DFT results

monoclinic Zr4RuSi4(20-1) slab (space group C2/m, monoclinic); r²SCAN; surface formation energy: 1.97 J/m²
chalcopyrite ZnGeSb2(111) slab (space group I-42d, tetragonal); r²SCAN+rVV10 (remark: may be polar); surface formation energy: 0.76 J/m²
tetragonal silica(101) slab (space group I-42d, tetragonal); r²SCAN (remark: may be polar); surface formation energy: 1.65 J/m²; vs experiment: SiO2 (amorphous): mean surface energy = 0.26 J/m² (siloxane (Si-O-Si) surface)
Mo4CH2 (space group Pbam), (130) surface; r²SCAN; surface formation energy: 2.69 J/m²